orthorhombic CuHf4Pd [Cmmm]
functional: r2SCAN meta-GGA
lattice constant a: 4.485 angstrom
lattice parameter b: 11.26 angstrom
lattice parameter c: 4.480 angstrom
calculated density: 12.97 g/cm3
mean NN distance: 2.860 angstrom
average distance from Hf to its 12 nearest neighbors: 3.028 angstrom

tetragonal Ga2S2Te [I41md]
functional: HSE06 hybrid DFT
lattice constant a: 7.140 angstrom
lattice parameter c: 10.25 angstrom
calculated density: 4.208 g/cm3
average distance from Ga to its 4 nearest neighbors: 2.387 angstrom

tetragonal ordered Hf0.5Zr0.5TaGe [I4mm]
functional: r2SCAN meta-GGA
lattice constant a: 3.864 angstrom
lattice parameter c: 14.80 angstrom
calculated density: 11.67 g/cm3
mean NN distance: 2.768 angstrom
average distance from Hf to its 5 nearest neighbors: 2.798 angstrom

anatase-type O2Sn
functional: DFT (PBEsol)
lattice constant a: 4.015 angstrom
lattice parameter c: 10.26 angstrom
calculated density: 6.051 g/cm3
mean NN distance: 2.065 angstrom
average distance from Sn to its 6 nearest neighbors: 2.071 angstrom
observed: O2Sn (P42/mnm): density 6.99 g/cm³

hexagonal HgP2 [P63/mmc]
functional: DFT (PBEsol)
lattice constant a: 3.237 angstrom
calculated density: 6.819 g/cm3
mean NN distance: 2.578 angstrom
average distance from P to its 3 nearest neighbors: 2.249 angstrom

monoclinic ordered InSb0.5As0.5 [Cm]
functional: r2SCAN meta-GGA
lattice constant a: 16.60 angstrom
lattice parameter b: 4.473 angstrom
lattice parameter c: 7.737 angstrom
calculated density: 5.565 g/cm3
mean NN distance: 2.703 angstrom
β (conventional cell): 117.6 degrees

tetragonal Pd3Sc2Y [P4/mmm]
functional: DFT (PBEsol)
lattice constant a: 3.308 angstrom
lattice parameter c: 10.14 angstrom
calculated density: 7.458 g/cm3
mean NN distance: 2.841 angstrom
average distance from Y to its 14 nearest neighbors: 3.165 angstrom

tetragonal CaInMg2O [P4/mmm]
functional: r2SCAN meta-GGA
lattice constant a: 4.410 angstrom
lattice parameter c: 4.769 angstrom
calculated density: 3.930 g/cm3
mean NN distance: 2.423 angstrom
average distance from Ca to its 2 nearest neighbors: 2.385 angstrom

rock-salt HfN [Fm-3m]
functional: r2SCAN meta-GGA
lattice constant a: 4.525 angstrom
calculated density: 13.80 g/cm3
mean NN distance: 2.263 angstrom
average distance from Hf to its 6 nearest neighbors: 2.263 angstrom
observed: a = 4.518 Å (fcc), density 13.84 g/cm³ (fcc, theoretical density)

sphalerite-type CdSe
functional: r2SCAN meta-GGA
lattice constant a: 6.138 angstrom
calculated density: 5.497 g/cm3
mean NN distance: 2.658 angstrom
average distance from Cd to its 4 nearest neighbors: 2.658 angstrom
observed: a = 6.06 Å (zincblende, 300 K), density 5.74 g/cm³ (zincblende, 300 K)

Zr8NiPtGa2 [P422]
functional: r2SCAN meta-GGA
lattice constant a: 6.674 angstrom
lattice parameter c: 5.361 angstrom
calculated density: 7.809 g/cm3
mean NN distance: 2.758 angstrom
average distance from Ga to its 10 nearest neighbors: 2.842 angstrom

orthorhombic Au2InSb [Amm2]
functional: r2SCAN meta-GGA
lattice constant a: 4.038 angstrom
lattice parameter b: 4.009 angstrom
lattice parameter c: 10.83 angstrom
calculated density: 11.94 g/cm3
mean NN distance: 2.807 angstrom
average distance from Sb to its 5 nearest neighbors: 2.867 angstrom

PbSe2Zn, 2D form
functional: rev-vdW-DF2
lattice constant a: 4.048 angstrom
mean NN distance: 2.603 angstrom
geometric thickness (center to center of the outermost atoms): 4.893 angstrom

NbSeTe, 2D form
functional: r2SCAN+D3(BJ)
lattice constant a: 3.580 angstrom
mean NN distance: 2.666 angstrom
geometric thickness (center to center of the outermost atoms): 3.471 angstrom

tetragonal GdGe2Zn2 [I4/mmm]
functional: DFT (PBEsol)
lattice constant a: 4.019 angstrom
lattice parameter c: 11.33 angstrom
calculated density: 7.861 g/cm3
mean NN distance: 2.656 angstrom
average distance from Ge to its 5 nearest neighbors: 2.545 angstrom

monoclinic CoFe3Mo [Cm]
functional: DFT (PBEsol)
lattice constant a: 9.015 angstrom
lattice parameter b: 2.890 angstrom
lattice parameter c: 6.350 angstrom
calculated density: 9.111 g/cm3
mean NN distance: 2.453 angstrom
β (conventional cell): 134.7 degrees